{"formula": "trigonal CaMg2Bi2(0001)/cubic Cs2ZrCl6(111) stack", "xc": "r²SCAN+rVV10 with HSE06 band edges", "valence band lineup (CaMg2Bi2 measured from Cs2ZrCl6) [eV]": 5.01, "conduction band lineup (CaMg2Bi2 measured from Cs2ZrCl6) [eV]": 0.656}
{"formula": "rhombohedral Ga7Te10(01-12) grown on tetragonal BaTiO3(110)", "xc": "r²SCAN+rVV10", "work of separation W_sep [J m⁻²]": 0.898, "shortest nearest-neighbour distance across the interface [Å]": 1.83, "interface dipole barrier [eV]": 0.706}
{"formula": "P63/mmc Ti3AlC2(0001) on P-3m1 PtSe2(0001)", "xc": "r²SCAN+rVV10", "work of separation W_sep [J m⁻²]": 2.97, "shortest nearest-neighbour distance across the interface [Å]": 2.43, "contact potential [eV]": -0.182}
{"formula": "P41212 TeO2(101) on F-43m ErAuSn(100)", "xc": "r²SCAN+rVV10 with HSE06 band edges", "remark": "4f levels left out", "valence band lineup (TeO2 measured from ErAuSn) [eV]": -3.34, "conduction band lineup (TeO2 measured from ErAuSn) [eV]": 0.759}
{"formula": "cubic NbN(100) grown on orthorhombic GeS(100)", "xc": "r²SCAN+rVV10", "shortest nearest-neighbour distance across the interface [Å]": 2.76, "interface dipole barrier [eV]": -0.641}
{"formula": "cubic TiN(100) grown on cubic SrTiO3(100)", "xc": "r²SCAN+rVV10", "shortest nearest-neighbour distance across the interface [Å]": 2.00, "interface dipole barrier [eV]": -1.09}
{"formula": "Y2ZrN3", "sg": "P-3m1", "xc": "r²SCAN", "energy liberated by reaction with solid Al [eV per Al atom]": 0.40, "first-step mass gain due to Al uptake [%]": 15.6}
{"formula": "BaMg5Bi4", "sg": "P-3m1", "xc": "r²SCAN", "atomic volume [Å³/atom]": 31}
{"formula": "hexagonal WS2(0001) with a hexagonal Sm(0001) overlayer", "xc": "r²SCAN+rVV10 with HSE06 band edges", "remark": "this method failed a lab check: a barrier's change between two metals on one substrate; 4f levels left out", "n-type Schottky barrier height [eV]": 0.535, "p-type Schottky barrier height [eV]": 0.969}
{"formula": "TaN(110) (rock salt type) covered by Ru(0001)", "xc": "r²SCAN+rVV10", "equilibrium interfacial distance d_0 [Å]": 2.04}
{"formula": "cubic Pt(100) grown on tetragonal Zr3Si(100)", "xc": "r²SCAN+rVV10", "work of separation W_sep [J m⁻²]": 5.65, "shortest nearest-neighbour distance across the interface [Å]": 2.40, "contact potential [eV]": 2.27}
{"formula": "orthorhombic LaBO3(101)/orthorhombic MgTi2O5(110) stack", "xc": "r²SCAN+rVV10 with HSE06 band edges", "valence band lineup (LaBO3 measured from MgTi2O5) [eV]": 0.683, "conduction band lineup (LaBO3 measured from MgTi2O5) [eV]": 2.97}
{"formula": "Ag in Cu", "xc": "r²SCAN", "slope of SFE versus solute concentration [mJ/m² per at.%]": -0.428, "γ_SF of the pure metal [mJ/m²]": 51.1, "excess volume per solute atom [Å³]": 6.21}
{"formula": "cubic SrCl2(111) grown on trigonal SrMg2Bi2(0001)", "xc": "r²SCAN+rVV10", "work of separation W_sep [J m⁻²]": 0.591, "shortest nearest-neighbour distance across the interface [Å]": 2.48, "interface dipole barrier [eV]": -0.249}
{"formula": "cubic KCl(100)/cubic BaZrO3(100) stack", "xc": "r²SCAN+rVV10 with HSE06 band edges", "valence band lineup (KCl measured from BaZrO3) [eV]": -0.649, "conduction band lineup (KCl measured from BaZrO3) [eV]": 1.27}
{"formula": "vertical CdPSe3/SnS2 heterostructure of monolayers", "xc": "r²SCAN+rVV10", "interface binding energy [meV/Å^2]": 12.3, "interlayer distance d [Å]": 3.48, "interfacial dipole step ΔV [eV]": -0.0384}